First-principles data

elemental silicon (Si), pair made of a substitutional indium impurity and an interstitial oxygen atom, charge 0, spin 1/2, about Cs symmetry, nucleus: Si with 3 Si at 2.32 to 2.35 Å and 1 In at 2.53 Å, 3.79 Å from the atom with the most spin by DFT-HSE06 (remark: the isotropic part lacks core polarization) -> smallest-magnitude principal value of the ²⁹Si hyperfine tensor -30.0 MHz, ²⁹Si A-tensor principal component of second-largest magnitude -31.5 MHz, ²⁹Si A-tensor eigenvalue of greatest magnitude -80.9 MHz
pristine Ru(0001), reaction MoO2Cl2 → MoOCl2* + O* at a full inhibitor layer of butanethiol (bound by BuSH → C4H9S* + ½ H2; 5.7 per nm²), less one molecule per cell,, 1.57 nm² cell, gas at 10 Pa by transition-state theory on rev-vdW-DF2//r2SCAN+rVV10 (remark: not checked against measurements; from a constrained structure, not a true saddle; the adsorbed precursor is ionized, so this holds only at about one per cell; the inhibitors move aside, over an unknown barrier; the product can fall back, so it assumes a further step that takes 1 s; the top may be a constrained point on the way into the layer; with estimated vibrations) -> lg(r_net / s⁻¹) per site, competing pathways excluded, T = 250 °C -0.1, lg(r_net / s⁻¹) per site, competing pathways excluded, T = 400 °C -1.6, lg(r_net / s⁻¹) per site, competing pathways excluded, T = 550 °C -3.7
hydroxyl-covered monoclinic ZrO₂(1̄11) with a bridging OH density of 4.5 × 10¹⁴ cm⁻², C atom (in C2F3O2; bonded to 2 O and C) of the adsorbed product of the step OH* + CF3COOH → O2CCF3* + H2O, coverage 0.75 per nm² by r2SCAN ΔSCF on r2SCAN+rVV10 geometries (remark: not checked against measurements; the product may have lower forms) -> ΔBE_initial-state(C 1s) vs. C bonded to 2 O and C in CF₃COOH(g) -0.58 eV
antipolar o-Hf₀.₅Zr₀.₅O₂ (Pbca) with Ce substituted at 3.12% of the cation sites, stress-free, one quasi-random Zr16Hf15CeO64 cell by r2SCAN+rVV10 (remark: not checked against measurements) -> relative energy with respect to the ferroelectric Pca2_1 phase -15.2 meV per formula unit
initially bare Al(110), after adsorbing 1.1 F per nm², 0.90 nm² cell by rev-vdW-DF2//r2SCAN+rVV10 (remark: r2SCAN+rVV10 missed its lab check on level shifts) -> work function 4.75 eV, Φ(modified) − Φ(unmodified) 0.49 eV
a-InGaZnO₄ cooled at a rate of 270 × 10¹² K/s, O atom (bonded to 2 In, 1 Ga and 1 Zn at 1.81 to 2.37 Å), defect-free, quenched sample 5 by DFT-r2SCAN (remark: such values missed their lab check; a learned potential made the glass) -> ¹⁷O quadrupolar coupling constant C_Q -4.78 MHz, electric-field-gradient (EFG) asymmetry η 0.51
Sn substituting for one Si atom in the top layer of the Co/Si-terminated CoSi₂(110) surface by rev-vdW-DF2 (remark: this method missed its lab check on pure metals) -> E_sub (Sn replacing Si, solid α-Sn and solid Si references) -0.07 eV, segregation energy relative to the equivalent site 3.8 Å below the surface (negative if this site is favored) -1.70 eV
bare Cu(111), full inhibitor layer of butyl(dimethylamino)dimethylsilane (bound by SiMe2(nBu)(NMe2) → SiC8H20N* + ½ H2), 1.48 nm² cell, 1.3 molecules per nm² by r2SCAN+rVV10 (remark: this method missed its lab check on layers' densities and losses) -> mean ΔEr per molecule -0.71 eV, energy change on re-adsorption of the most loosely bound inhibitor molecule -0.73 eV
alpha-aluminum(III) oxide, gallium substituting for aluminum, charge -1, spin 1/2, about C3 symmetry, nucleus: Al with 6 O at 1.81 to 1.99 Å, 3.67 Å from the atom with the most spin, mean of 3 alike by DFT-HSE06 (remark: this charge is never the stable one; the isotropic part lacks core polarization) -> ²⁷Al Fermi contact coupling A_iso 9.09 MHz, axial hyperfine coupling constant b of ²⁷Al with A∥ = a + 2b 0.40 MHz
diamond-cubic Ge (Fd-3m), interstitial Ge, at the measured lattice, charge +1, spin 1/2, about Cs symmetry, nucleus: Ge with 4 Ge at 2.44 to 2.45 Å, 5.68 Å from the atom with the most spin, mean of 2 alike by DFT-HSE06 (remark: this charge is never the stable one; the isotropic part lacks core polarization) -> ⁷³Ge A-tensor principal component with the smallest absolute value -9.86 MHz, ⁷³Ge principal hyperfine coupling constant of intermediate magnitude -9.97 MHz, largest-magnitude principal value of the ⁷³Ge hyperfine tensor -13.9 MHz
N at the S position paired with a vacancy of S across the layer in a free-standing 2H-MoS₂ monolayer by r2SCAN+rVV10 (remark: a lower bound, as the guest's own compounds aren't counted; not checked against measurements) -> neutral dopant formation energy in Mo-rich conditions with N₂(g) as the N reference 1.19 eV, neutral dopant formation energy in S-rich conditions with N₂(g) as the N reference 3.96 eV
HBr adsorbed on bare Rh(111), coverage 1.01 per nm², reacted: split into Br (on Rh) and H (on Rh), 1 Br-H bond opened by rev-vdW-DF2 (remark: the same calculation in r2SCAN+rVV10 missed its lab check; other products may be lower) -> reactive adsorption energy from the gas (negative if exothermic) -2.23 eV
a parallel bilayer of BN in Ab Bc stacking, at +2% biaxial strain, sites lettered from the bottom, anions in capitals by rev-vdW-DF2 with spin-orbit coupling (remark: not checked against measurements) -> site-averaged interlayer electrostatic potential difference φ_upper − φ_lower 143.0 mV
single K atom on freestanding pristine monolayer 1H-MoSe₂ by rev-vdW-DF2 on r2SCAN+rVV10 geometries (remark: not checked against measurements) -> trans-sheet penetration energy barrier measured from the as-landed position 7.69 eV
amorphous 5:1:3 indium-gallium-zinc oxide, O atom (bonded to 2 In and 1 Ga; 3.20 Å from the defect) at interstitial H (charge +1; as a hydroxyl; nearest metals Ga at 2.4 Å, Zn at 2.5 Å, Zn at 2.6 Å, Zn at 3.1 Å and Ga at 3.2 Å) by DFT-r2SCAN (remark: not checked against measurements; a learned potential made the glass; includes a lasting rearrangement of the glass; without the cell's charged background, about 0.2 eV higher per unit of positive charge; with the core hole its sign may differ) -> O 1s binding energy shift in the initial-state approximation, relative to the O mean in the pristine film 0.07 eV, initial-state ΔBE(O 1s) vs. the same atom without the defect 0.09 eV
Si(OSiH₃)₃-OH cluster model of SiO₂ at the first transition state of silicon–oxygen bond scission by NH₂O⁻ in water, 3 further explicit waters, etchant at 1 mol/L, associative path; at this point: Si-O forms by B3LYP-D4/C-PCM -> interatomic distance r(Si-O) for the bond to the departing group 1.630 Å, modulus of the imaginary frequency ωi 154 cm⁻¹, length of the partially formed Si-O bond 2.421 Å, attack angle relative to the bond to the leaving group 80 degrees
am-Ga₂O₃, Ga atom (bonded to 4 O; 3.27 Å from the defect) at an O vacancy (charge 0; the missing O was bonded to 3 Ga; nearest metals Ga at 1.3 Å, Ga at 1.7 Å, Ga at 3.0 Å, Ga at 3.2 Å and Ga at 3.3 Å) by HSE06 on r2SCAN geometries (remark: such values missed their lab check; a learned potential made the glass; includes a lasting rearrangement of the glass) -> C_Q(⁷¹Ga) -9.0 MHz
the reaction MoO(NH3)* → Mo(NH2)(OH)* on Mo/N-terminated β-Mo2N(001) by harmonic transition-state theory on optB88-vdW//rev-vdW-DF2 (remark: the same calculation in rev-vdW-DF2 missed its lab check on barriers; the program warned about an electronic state) -> log10(k_rev/s⁻¹) at 300 °C -0.8
CCHCH₂CHCCHCH₂CO* + O* → CCHCH₂CHCCCH₂CO* + OH* step on the (111) surface of Ir by rev-vdW-DF2 (remark: not checked against measurements) -> energy change of the surface reaction, each species adsorbed on its own 0.20 eV
aqueous [SiO(OH)3]⁻, tetrahedral, singlet by B3LYP-D4/C-PCM with 12 explicit outer waters -> Si–oxo bond length (avg.) 1.595 Å, average silicon–hydroxide bond distance 1.655 Å, ⟨nHB⟩ donated to outer-shell waters 3, mean number of hydrogen bonds donated to the solute by outer-shell water molecules 6
deposition of MoSi₂(s) from MoF₅(g) and 13/8 Si₂H₆(g), releasing 5/4 SiF₄(g) and 39/8 H₂(g) by optB88-vdW//rev-vdW-DF2 (remark: this method missed its lab check, putting depositions too far uphill) -> E_elec(products) − E_elec(reactants) -7.25 eV, Gibbs free energy of reaction at 200 °C and 1 bar partial pressure of each gas -8.69 eV, Gibbs free energy of reaction at 300 °C and 1 bar partial pressure of each gas -8.96 eV, Gibbs free energy of reaction at 400 °C and 1 bar partial pressure of each gas -9.24 eV
gas-phase dissociative electron attachment e⁻ + Mg(NEtMe)(OH) → Mg(OH) + NEtMe⁻ by r2SCAN-D4//ωB97X-D3(BJ) (remark: not checked against measurements) -> Eth (thermochemical, 0 K) 2.14 eV
amorphous 1:2:1 indium-gallium-zinc oxide, O atom (bonded to 2 In and 2 Ga at 1.98 to 2.26 Å), defect-free, quenched sample 1 by HSE06 on r2SCAN geometries (remark: such values missed their lab check; a learned potential made the glass) -> ¹⁷O quadrupolar coupling constant C_Q -2.64 MHz
Mg/Ge co-substituted wurtzite AlN with cation-site fractions of 4.17% Mg and 4.17% Ge, stress-free, one quasi-random Al44Mg2Ge2N48 cell, single domain by DFT-r2SCAN (remark: not checked against measurements) -> stiffness coefficient C11 395 GPa, stiffness coefficient C12 135 GPa, stiffness coefficient C13 103 GPa, stiffness coefficient C33 375 GPa, stiffness coefficient C44 119 GPa
SiH₂Cl₂* → SiH₂Cl* + Cl* on Si-terminated C54-TiSi₂(111) with 8.8 Br/nm² preadsorbed, 1.36 nm² cell by optB88-vdW//rev-vdW-DF2 (remark: not checked against measurements; the surface itself rearranges; the layer rearranges into a lower form than its reference; an adsorbed state may be short-lived; the layer has a lower arrangement that the search missed; the search may have missed a lower arrangement of the layer; may include a further rebuilding of the surface; the layer is metastable) -> energy change of the surface reaction, each species adsorbed on its own 0.48 eV
Al/Co-terminated CoAl(110) with one Co atom 0.2 Å below the surface replaced by Sn, Sn relaxes off the site by BEEF-vdW on rescaled rev-vdW-DF2 geometries (remark: the same calculation in rev-vdW-DF2 missed its lab check on pure metals; metastable, as the impurity lies lower away from the site) -> substitution energy (Sn taken from solid α-Sn, Co returned to ferromagnetic solid Co) 0.10 eV, segregation energy relative to the equivalent site 4.1 Å below the surface (negative if this site is favored) -3.94 eV
CH₃Cl/ε-TaN(101̄1) (N-terminated surface) by detailed balance with unit sticking on rev-vdW-DF2 (remark: this method missed its lab check on binding energies) -> log10 k_des (s⁻¹) at 200 °C 4.1, log10 k_des (s⁻¹) at 300 °C 6.0, log10 k_des (s⁻¹) at 400 °C 7.3
Si₀.₇₅Ge₀.₂₅(001) 2×1 surface with spectator H adatoms away from the reaction site, its in-plane lattice fixed to that of Si (−1.0% strain), reaction Si2H6(g) → SiH3* + SiH3* (dissociative adsorption) at the two atoms of one dimer (bare Ge and bare Ge), 2.36 nm² cell by r2SCAN+rVV10 (remark: this method missed its lab check on barriers; one random arrangement of the alloy) -> activation barrier relative to the adsorbed state 0.36 eV, ETS − E(separated reactants) -0.07 eV, reverse reaction barrier 2.14 eV, overall activation energy, largest rise from any state to a later one 0.36 eV
gaseous diethylselenium (SeEt2), Se atom (bonded to 2 C), isolated molecule by HSE06 ΔSCF on r2SCAN+rVV10 geometries (remark: its lab check passed, but lacked some of these elements) -> Se 3d5/2 chemical shift referenced to the selenium atom bonded to 2 H in the free H₂Se molecule -1.67 eV
D023 ZrAl3 (I4/mmm) by rev-vdW-DF2 (remark: not checked against measurements) -> ΔfG at T = 200 °C within the harmonic approximation -0.466 eV per atom, ΔfG at T = 300 °C within the harmonic approximation -0.459 eV per atom, ΔfG at T = 400 °C within the harmonic approximation -0.453 eV per atom
ZnO (P63mc) with Ti on 2.78% of the Zn sites (1.2×10²¹ cm⁻³), periodic array of neutral dopants, at the undoped r2SCAN lattice, no spin-orbit coupling by LAK on r2SCAN geometries (remark: the same calculation in HSE06 missed its lab check) -> calculated doping-induced band gap change between the host-like band edges -0.007 eV
single O₂ molecule in an interstitial position in amorphous 1:1 Ga-Zn oxide, at a site beside a void where it rests at charge 0 as a triplet O2 molecule, with O bonded to no metal, and O bonded to Zn at 2.39 Å by HISS (remark: a learned potential made the glass; not checked against measurements, and a related check on crystals missed; one site in one model) -> U_eff 0.72 eV